Calculated properties

LAK + Landauer transport gives Ti on the Co site at the Σ3 (112)[11̄0] symmetric tilt GB in CaF₂-type CoSi₂ (solute coverage 2.89 atoms/nm²) (remark: the same calculation in r2SCAN missed its lab check on pure metals' clean boundaries; may not be converged) a RA_doped − RA_clean of 0.18 fΩ m², a RA product of 1.98 fΩ m², a mean probability of electron backscattering at the interface of 61.5 % and a Landauer G/A of 0.3104 ×10¹⁵ S/m².

LAK on r2SCAN geometries gives an O atom (bonded to 1 In and 3 Zn; 2.48 Å from the defect) at interstitial H (charge -1; as H on metal; nearest metals Zn at 1.6 Å, Zn at 1.7 Å, Zn at 2.7 Å, In at 2.9 Å and Zn at 3.2 Å) in a-InZnO (In:Zn = 1:3) (remark: such values missed their lab check; a learned potential made the glass; usually not the lowest form at this charge; includes a lasting rearrangement of the glass) a ¹⁷O C_Q of -1.37 MHz.

r2SCAN on HSE06 geometries predicts that vanadium incorporated on the Ga sublattice in gallium arsenide (charge -1, spin 3/2, about C3v symmetry, nucleus: As with 3 Ga at 2.42 to 2.44 Å and 1 V at 2.51 Å, 2.51 Å from the atom with the most spin, mean of 3 alike) (remark: the isotropic part lacks core polarization; in a test radical the isotropic part was over 25% off the all-electron value) has a ⁷⁵As isotropic hfcc of -40.8 MHz and a ⁷⁵As anisotropic hyperfine constant b (A∥ = a + 2b) of -3.32 MHz.

r2SCAN + defect scattering theory predicts that a complex of a vacant Al site and interstitial N in Ni₂Al₃ (P3̄m1) (Al vacancy on the 2d site) (remark: not checked against measurements; only metastable, as the same atoms are lower as a pair) has an isotropic average of the dilute-limit defect resistivity per at.% of 38.3 μΩ cm per at.%, a dρ_0,a/dc (c → 0) of 30.1 μΩ cm per at.% and a specific residual resistivity along the c axis (dilute limit) of 54.6 μΩ cm per at.%.

HSE06 ΔSCF on r2SCAN+rVV10 geometries gives a C atom (bonded to 2 H, C and Ru) of intact adsorbed RuCpEt(CO)2 on surface-hydroxylated m-ZrO₂(1̄11) (4.5 OH_br/nm²) (adsorbed at an areal density of 0.75/nm²) (remark: not checked against measurements) a core-level C 1s binding-energy shift (relative to C bonded to 2 H, C and Ru in gaseous RuCpEt(CO)2) of -0.14 eV.

optB88-vdW//rev-vdW-DF2 gives adsorbed OH on θ-CuAl₂(101) with mixed Al/Cu termination (remark: the same calculation in rev-vdW-DF2 missed its lab check) a formation energy ΔEf with respect to gaseous H₂O and H₂ of -1.27 eV.

r2SCAN+rVV10 gives the etch step (*GeH)(*Si)2Si(OH) + HCl(g) → (*GeH)(*Si)2SiCl + H2O(g) (HCl replacing OH) on OH/H-terminated Si₀.₅Ge₀.₅(100) (OH on Si and H on Ge in each dimer, alternating sides of the row) (Si site with initial bond lengths Si–O 1.66 Å, Si–Si 2.35 and 2.36 Å, Si–Ge 2.47 Å, cleavage of the 1.66 Å bond, 1.22 nm² surface cell) (remark: one random arrangement of the alloy; so low a frequency is only rough) a lower limit on the imaginary-mode frequency νi at the saddle point of 58 cm-1.

HSE06 ΔSCF on r2SCAN geometries gives a Zn atom (neighbours O at 1.94, 1.97 and 2.06 Å; H at 1.85 Å; nearest metal In at 2.97 Å; 1.85 Å from the defect) at an O vacancy holding one H (charge -1; as H on metal; the missing O was bonded to 2 In and 2 Zn; nearest metals Zn at 1.7 Å, Zn at 2.0 Å, In at 2.1 Å, In at 2.1 Å and In at 3.1 Å) in amorphous In-Ga-Zn oxide (In:Ga:Zn = 1:1:2) (remark: not checked against measurements; a learned potential made the glass; it may ionize in a larger cell; metals trap two of the electrons, and in HSE06 such forms are almost never as stable as charge +1; without the cell's charged background, about 0.2 eV higher per unit of positive charge) a core-electron binding energy shift ΔCEBE of Zn 2p from the Zn mean in the defect-free film of 0.58 eV.

r2SCAN+rVV10 predicts that a shorted capacitor of tetragonal (P4mm) KNbO3 (001) between VN(001) electrodes (16 cation planes thick, ending in NbO2 below and KO above, rock-salt VN strained to fit the film, started as one domain, polarized toward the top interface, polarity named as it started, at the interface that the polarization points away from) (remark: not checked against measurements; the film split into two opposed domains, so its polarization and field are only means) has an interfacial O–V contact density (O in the film, V in the electrode) of 12.7 per nm², a shortest O(film)–V(electrode) distance of 2.12 Å, a ⟨d⟩ of O(film)–V(electrode) contacts of 2.14 Å, an interfacial Nb–N contact density (Nb in the film, N in the electrode) of 6.3 per nm², a shortest Nb(film)–N(electrode) distance of 2.24 Å and a ⟨d⟩ of Nb(film)–N(electrode) contacts of 2.24 Å.

HSE06 on r2SCAN geometries predicts that a Zn atom (bonded to 3 O; to 4 O without the defect; 1.85 Å from the defect) at an O vacancy with one H 2.3 Å away (charge -1; as H on metal; the missing O was bonded to 1 In and 3 Zn; the metals nearest to the vacant site are In at 1.5 Å, Zn at 1.7 Å, Zn at 1.9 Å, Zn at 2.4 Å and Zn at 3.4 Å) in a-InZnO (In:Zn = 1:1) (remark: such values missed their lab check; a learned potential made the glass; it may ionize in a larger cell; metals trap two of the electrons, and in HSE06 such forms are almost never as stable as charge +1) has a nuclear quadrupole coupling constant C_Q of ⁶⁷Zn of 22.1 MHz.

G0W0@ωB97X-D3(BJ)//ωB97X-D3(BJ) predicts that gaseous GaMeBr2 (name: dibromo(methyl)gallium) (remark: not checked against measurements) has a binding energy of occupied level 8, counted from the highest, with levels of like energy grouped of 22.9 eV, a binding energy of occupied level 9, counted from the highest, with levels of like energy grouped of 23.7 eV, a binding energy of occupied level 10, counted from the highest, with levels of like energy grouped of 24.2 eV, a binding energy of occupied level 11, counted from the highest, with levels of like energy grouped of 27.3 eV and a binding energy of occupied level 12, counted from the highest, with levels of like energy grouped of 27.3 eV.

r2SCAN predicts that boundary diffusion of the substitutional-Mn/Al-site-vacancy pair along the Σ3 (111) symmetric tilt boundary with [11̄0] tilt axis in CsCl-type RhAl (remark: not checked against measurements) has a segregation energy of the defect from the RhAl lattice interior (negative = trapped at the boundary) of -0.77 eV.